DFT results

Crystal	Case	Method	Remark	co-adsorption energy of both molecules before reaction, negative if bound [eV]	Energy change on going from the separated reactants to the separated products [eV]	Reaction energy for the lowest-energy site found, between separated reactants and separated products [eV]	Energy of reaction from isolated reactants to adsorbed products, before any product desorbs [eV]	Total desorption energy for the two gaseous byproducts [eV]
hydroxylated (101) surface of α-cristobalite SiO2, 4.9 OH nm⁻², all single silanols	reaction O-H* + SiMe3(NMe2) + NH3 → O-SiMe3* + HNMe2 + NH3 (first ligand exchange), in-plane supercell area 1.63 nm²	RPBE//r²SCAN+rVV10	not checked against measurements	-0.25	-0.72	-0.68	-1.21	0.48